DFT results

the intermediate of the AlCl2(H2O)-SbH2 + HBr reaction (AlSb cluster model, Al–Sb cleavage, in water) (3 further explicit waters, etchant at 1 mol/L, its parts already together, direct path with no adduct; at this point: with the bond whole and no new group other than water on the metal) was studied in B3LYP-D4/C-PCM, where its distance between the central Al and the leaving Sb equals 3.280 Å.